DFT results

α-Al2O3, Al self-interstitial, spin magnetic moments of 1 and 0 μB in charge states 0 and -1, respectively, metastable in charge state -1 by HISS (remark: such values missed their lab check) -> E_rel (q = 0, from the q = -1 geometry) 1.74 eV, S (q = 0, from the q = -1 geometry) 31, accepting-mode phonon energy ħΩ for charge state 0, along the 0/-1 configuration coordinate 49 meV, E_rel (q = -1, from the q = 0 geometry) 1.79 eV, S (q = -1, from the q = 0 geometry) 30, accepting-mode phonon energy ħΩ for charge state -1, along the 0/-1 configuration coordinate 54 meV
α-quartz SiO2 [P3221], C on O's site next to P on Si's site, net spin 1 μB at charge 0 and 0 μB at charge -1 by hybrid DFT (HSE06) (remark: such values missed their lab check) -> E_rel (q = 0, from the q = -1 geometry) 1.24 eV, S (q = 0, from the q = -1 geometry) 22, accepting-mode phonon energy ħΩ for charge state 0, along the 0/-1 configuration coordinate 46 meV, E_rel (q = -1, from the q = 0 geometry) 1.24 eV, S (q = -1, from the q = 0 geometry) 22, accepting-mode phonon energy ħΩ for charge state -1, along the 0/-1 configuration coordinate 47 meV
rhombohedral LaAlO3 [R-3c, no. 167], Al-site vacancy, total magnetization (μB): 3 for q = +2, 2 for q = +1 by DFT (r2SCAN) (remark: the same atoms are lower as another defect; the spin is unsure; from an extrapolated curve; such values missed their lab check) -> E_rel (q = +2, from the q = +1 geometry) 0.58 eV, S (q = +2, from the q = +1 geometry) 19
wurtzite GaN [P6_3mc, no. 186], substitutional Ge impurity at the Ga site paired with a substitutional Li impurity at the Ga site, total magnetization (μB): 2 for q = +1, 1 for q = 0 by DD-r2SCAN (remark: from an extrapolated curve; such values missed their lab check) -> E_rel (q = +1, from the q = 0 geometry) 0.62 eV, S (q = +1, from the q = 0 geometry) 15
HfZrO4 [Pc, no. 7], O self-interstitial, spin magnetic moments of 0 and 1 μB in charge states +2 and +1, respectively, metastable in charge state +2 by hybrid DFT (HSE06) (remark: one charge is never the lowest (negative U); such values missed their lab check) -> E_rel (q = +1, from the q = +2 geometry) 4.27 eV
monoclinic ZrO2, substitutional N impurity at the O site, O site type: 3 × Zr at mean 2.09 Å, spin polarization 0 μB at q = +3 and 1 μB at q = +2, metastable minimum used for q = +2 by hybrid DFT (HSE06) (remark: one charge is never the lowest (negative U); the spin is unsure; a lower electronic state was found; from an extrapolated curve; such values missed their lab check) -> E_rel (q = +2, from the q = +3 geometry) 4.16 eV
periclase (MgO), substitutional Pd impurity at the Mg site, total magnetization (μB): 0 for q = +2, 1 for q = +1 by hybrid DFT (HSE06) (remark: such values missed their lab check) -> E_rel (q = +2, from the q = +1 geometry) 1.41 eV, S (q = +2, from the q = +1 geometry) 19, accepting-mode phonon energy ħΩ for charge state +2, along the +2/+1 configuration coordinate 68 meV, E_rel (q = +1, from the q = +2 geometry) 1.55 eV, S (q = +1, from the q = +2 geometry) 22, accepting-mode phonon energy ħΩ for charge state +1, along the +2/+1 configuration coordinate 66 meV
β-Si3N4 [P6_3/m, no. 176], substitutional B impurity at the Si site paired with a substitutional C impurity at the Si site, spin magnetic moments of 1 and 0 μB in charge states 0 and -1, respectively, metastable in charge state 0 by HISS (remark: the pair isn't bound at some charges; such values missed their lab check) -> E_rel (q = 0, from the q = -1 geometry) 0.91 eV, S (q = 0, from the q = -1 geometry) 12, accepting-mode phonon energy ħΩ for charge state 0, along the 0/-1 configuration coordinate 66 meV, E_rel (q = -1, from the q = 0 geometry) 1.08 eV, S (q = -1, from the q = 0 geometry) 13, accepting-mode phonon energy ħΩ for charge state -1, along the 0/-1 configuration coordinate 77 meV
BN [F-43m], vacancy of B, net spin 1 μB at charge -2 and 0 μB at charge -3 by HISS (remark: such values missed their lab check) -> E_rel (q = -2, from the q = -3 geometry) 0.64 eV, S (q = -2, from the q = -3 geometry) 5.2, accepting-mode phonon energy ħΩ for charge state -2, along the -2/-3 configuration coordinate 116 meV, E_rel (q = -3, from the q = -2 geometry) 0.69 eV, S (q = -3, from the q = -2 geometry) 5.3, accepting-mode phonon energy ħΩ for charge state -3, along the -2/-3 configuration coordinate 125 meV
InGaZnO4 [P2/m], N on O's site next to Zn on Ga's site, with its cations ordered, on the O site with 2 Ga + 2 Zn neighbours at a mean 2.03 Å, net spin 1 μB at charge -1 and 0 μB at charge -2 by HISS (remark: the pair isn't bound at some charges; such values missed their lab check) -> E_rel (q = -1, from the q = -2 geometry) 1.32 eV, S (q = -1, from the q = -2 geometry) 58, accepting-mode phonon energy ħΩ for charge state -1, along the -1/-2 configuration coordinate 20 meV, E_rel (q = -2, from the q = -1 geometry) 1.41 eV, S (q = -2, from the q = -1 geometry) 53, accepting-mode phonon energy ħΩ for charge state -2, along the -1/-2 configuration coordinate 23 meV
4H-SiC, substitutional P impurity at the Si site paired with a C-site vacancy, Si on h and C on k, m = 0 μB at charge +3, m = 1 μB at charge +2, q = +2 in a metastable configuration by HISS (remark: the pair isn't bound at some charges; such values missed their lab check) -> E_rel (q = +3, from the q = +2 geometry) 0.61 eV, S (q = +3, from the q = +2 geometry) 16, accepting-mode phonon energy ħΩ for charge state +3, along the +3/+2 configuration coordinate 34 meV, E_rel (q = +2, from the q = +3 geometry) 0.61 eV, S (q = +2, from the q = +3 geometry) 16, accepting-mode phonon energy ħΩ for charge state +2, along the +3/+2 configuration coordinate 34 meV
diamond cubic Si [Fd-3m], As on Si's site next to Te on Si's site, net spin 1 μB at charge +2 and 0 μB at charge +1 by DD-r2SCAN (remark: it has rearranged away from the named sites; the pair isn't bound at some charges; such values missed their lab check) -> E_rel (q = +2, from the q = +1 geometry) 0.41 eV, E_rel (q = +1, from the q = +2 geometry) 0.27 eV
zinc-blende GaAs, substitutional Pd impurity at the Ga site, total magnetization (μB): 2 for q = +1, 3 for q = 0 by DD-r2SCAN (remark: the spin is unsure; such values missed their lab check) -> E_rel (q = +1, from the q = 0 geometry) 0.06 eV, S (q = +1, from the q = 0 geometry) 3.8, accepting-mode phonon energy ħΩ for charge state +1, along the +1/0 configuration coordinate 13 meV, E_rel (q = 0, from the q = +1 geometry) 0.07 eV, S (q = 0, from the q = +1 geometry) 4.1, accepting-mode phonon energy ħΩ for charge state 0, along the +1/0 configuration coordinate 14 meV
wurtzite AlN [P6_3mc, no. 186], substitutional P impurity at the Al site, total magnetization (μB): 1 for q = -3, 0 for q = -4 by HISS (remark: one charge is never the lowest (negative U); an unsure charge correction; such values missed their lab check) -> E_rel (q = -3, from the q = -4 geometry) 0.91 eV, S (q = -3, from the q = -4 geometry) 15, accepting-mode phonon energy ħΩ for charge state -3, along the -3/-4 configuration coordinate 53 meV, E_rel (q = -4, from the q = -3 geometry) 0.97 eV, S (q = -4, from the q = -3 geometry) 16, accepting-mode phonon energy ħΩ for charge state -4, along the -3/-4 configuration coordinate 55 meV
monoclinic HfO2 [P2_1/c, no. 14], substitutional C impurity at the O site paired with a substitutional Sn impurity at the Hf site, O site in a shell of 3 Hf, mean radius 2.08 Å, charge states +1 and 0 with net moments of 1 μB and 2 μB respectively by DFT (r2SCAN) (remark: one charge is never the lowest (negative U); the spin is unsure; such values missed their lab check) -> E_rel (q = +1, from the q = 0 geometry) 2.14 eV
β-Ga2O3, substitutional C impurity at the O site paired with an O-site vacancy, O sites with 4 Ga ligands, mean bond length 2.01 Å, and 3 Ga ligands, mean bond length 1.87 Å, net spin moment 1 μB when the charge is -1 and 0 μB when it is -2, metastable geometry at charge -1 by hybrid DFT (HSE06) (remark: one charge is never the lowest (negative U); such values missed their lab check) -> E_rel (q = -1, from the q = -2 geometry) 1.07 eV, S (q = -1, from the q = -2 geometry) 27, accepting-mode phonon energy ħΩ for charge state -1, along the -1/-2 configuration coordinate 33 meV, E_rel (q = -2, from the q = -1 geometry) 1.20 eV, S (q = -2, from the q = -1 geometry) 26, accepting-mode phonon energy ħΩ for charge state -2, along the -1/-2 configuration coordinate 40 meV
c-In2O3, substitutional Au impurity at the In site, In site in a shell of 6 O, mean radius 2.18 Å, charge states +2 and +1 with net moments of 0 μB and 1 μB respectively by DFT (r2SCAN) (remark: one charge is never the lowest (negative U); from an extrapolated curve; such values missed their lab check) -> E_rel (q = +1, from the q = +2 geometry) 1.11 eV, S (q = +1, from the q = +2 geometry) 28